Pt₅AlSn (space group P4/mmm, no. 123), neutral Pt vacancy (V_Pt) (11-fold site), 28-atom cell, μ_i = μ_i(pure element); GGA-PBEsol; defect formation energy: 1.37 eV